* MnCrGa in Fmm2, orthorhombic: TPSS (remark: doubtful: it includes the strain energy of another functional's geometry) energy relative to the composition-weighted average of Mn2Ga and Cr2Ga in their I4/mmm forms -27.06 meV/atom
* Co4NiPt4Cu in Cm, monoclinic: PBEsol average distance d_avg from Ni to the 12 nearest atoms 2.631 angstrom, average distance d_avg from Pt to the 12 nearest atoms 2.666 angstrom
* MgBrAt in C2/m, sheet, 1 layer: HSE06+D3 cleavage energy 0.14 J m⁻²
* KCrSeTe in R3m, rhombohedral: r2SCAN V/N 26.5 A^3/atom
* PtSSe in Pm, sheet, 1 layer: rVV10 heat of formation -0.29 eV atom⁻¹
* Mo2STe3 in Pm: rev-vdW-DF2 calculated electronic band gap 0.00 eV
* Al2GaB3N6 in P31m, trigonal, neutral boron vacancy (V_B), 36 atoms per supercell: B3LYP (remark: doubtful: the moment doesn't fit the electron count, so bands are partly filled on this k-mesh) calculated widest gap in the density of states around E_F 3.822 eV, calculated energy gap between occupied and unoccupied states 0.000 eV, net spin magnetisation per cell 1.5 Bohr magnetons, largest on-site spin moment 0.436 Bohr magnetons
* LaPbO2Cl in P21/m, (001) surface, 15.8 Å film: PBEsol+D3 conduction band minimum below the vacuum level 1.85 eV
* Mg2Sc6O in Fm-3m, cubic, (111) slab, film 10.4 angstroms in thickness: PBEsol calculated electronic band gap 0.00 eV
* Sc2Ir3Ga in P-3m1: PBEsol heat of formation -0.85 eV atom⁻¹
* La2Pt4GeSi3 in P-4m2, tetragonal, neutral interstitial nitrogen atom (N_i), 30-atom cell, chemical potentials of the pure elements: r²SCAN+SOC (remark: doubtful: it includes the strain energy of another functional's geometry) E_f 0.42 eV
* Pd2InGa in P63/mmc, (11-20) surface, 8.3 Å film: PBEsol E_vac − E_F 4.58 eV